{"compound": "Re(0001) with 1.0 Cl per nm² on its terrace", "system": "etch step *ReCl3 + *Cl → ReCl4(g) (the Re is an adatom, and takes Cl from the terrace), 1.05 nm² cell", "method": "r2SCAN+rVV10", "remark": "not checked against measurements; the open-shell product is less sure", "ΔE_rxn (to separated products) [eV]": 6.05, "desorption energy (E_des) of the gas-phase product [eV]": 5.46}